Simulation summary

cubic ZrMnZn₄ (F4̄3m)
functional: r2SCAN
remark: the magnetic order is undecided
largest atom-resolved magnetic moment: 3.40 μ_B
magnetization: 0.16 T
abs(P(EF)): 32 %
magnetic energy difference ΔE = E_other − EFM (lowest-energy other order): 4 meV per magnetic atom

rhombohedral LiAlTi₂O₆ (R3)
functional: r2SCAN
elastic shear modulus: 91 GPa
Young's modulus E: 231 GPa